First-principles data

formula	symmetry	method	lowest zone-centre optic mode frequency (negative when imaginary) [cm-1]	average high-frequency dielectric constant	isotropically averaged refractive index n(λ → ∞)	optical birefringence (extraordinary minus ordinary)
BaPtSO6	P312	r²SCAN+D3(BJ)	94.09	4.295	2.072	-0.404